DFT results

Crystal & Symmetry & Case & Method & Remark & Result \\
\hline
Hf3SnSe8 & - & sheet & GGA-PBE & doubtful: it includes the strain energy of another functional's geometry & alloy formation energy referenced to the corresponding SnSe$_2$ and HfSe$_2$ sheets 35.54 meV per atom \\
ordered Hf$_{0.5}$Ti$_{0.5}$B & Pmn2$_1$ & - & PET-OMat-S (machine-learned potential) & - & volume per atom 12 Å³ per atom \\
ordered W$_{0.5}$Mo$_{0.5}$Se$_2$ & Cc & two-dimensional crystal, 1-layer-thick film & PBE+D3(BJ) & - & cleaving energy 0.6 J/m² \\
D03-ordered triiron aluminide & - & substitutional In on the Al site, site fraction 1/8 & WC & doubtful: the average over energy may be far from the value at the Fermi level itself, and can even change the other way & DOS within ~0.4 eV of E$_F$ 1.026 states/eV per atom; spin polarisation in the vicinity of the Fermi level -20.98 % \\
ordered PtGe$_{0.5}$Si$_{0.5}$ (010) surface & P2$_1$/m & 7.3 Å thin film & SevenNet-l3i5 (machine-learned potential) & - & surface energy γ 1.1 J/m² \\
ordered WS$_{1.5}$Se$_{0.5}$ & P$\bar{3}$m1 & neutral vacancy on the Se sublattice, 36-atom supercell & PBE0@PBE & - & theoretical largest energy gap near the Fermi level 1.538 eV; theoretical gap between the highest occupied and lowest unoccupied levels 1.538 eV \\
HfSSe & Cm & two-dimensional crystal, 1-layer-thick film & MACE-MPA-0+D3(BJ) (machine-learned potential) & - & cleaving energy 0.4 J/m² \\
CsKNaAlH$_6$ & F$\bar{4}$3m & - & DFT-LDA & - & electron band mass 0.62 m0 \\